Computed values

HSE06@PBE predicts that trigonal GeBi2Sb2Te7 (P-3m1, no. 164) ((0001) plane strained biaxially by +1%) (remark: doubtful: the step to a band edge, which was taken from another method's bands, may not hold here) has a calculated min. direct gap of 0.420 eV.